Calculated properties

formula	space group	functional	ΔH_f [eV per atom]
GeSc₂Te₄	I4̄m2, #119	DFT-LDA	-0.83
ordered Al₀.₇₅In₀.₂₅P₀.₅As₀.₂₅Sb₀.₂₅	Pm, #6	r²SCAN	-0.46